DFT results

crystal	symmetry	functional	longitudinal speed of sound in a polycrystal [km/s]	transverse speed of sound in a polycrystal [km/s]	elastic Debye temperature [K]	measured
Ta₃NbN₄O₄	C2	DFT (PBEsol)	6.138	2.937	417.8	-
InP	-	DFT (PBEsol)	4.777	2.591	292.8	longitudinal speed of sound = 5.13 km/s (zincblende, 300 K), transverse speed of sound = 3.1 km/s, Debye temperature = 321 K
Sn₂Si₄GeC	Pm	PET-OMat-S (machine-learned potential)	5.449	3.033	362.7	-